Computed values

[r2SCAN+rVV10] gadolinium uranium telluride GdUTe6 [No. 38]: ρ = 7.90 g/cm³, energy above the convex hull of competing phases = -5 meV/atom, atomization energy per atom = 4.12 eV per atom, Fermi-level density of states = 0.34 per eV per atom
[r2SCAN+rVV10] Ta-Pt compound TaPt4 [No. 87]: shear modulus = 100 GPa, modulus of elasticity = 270 GPa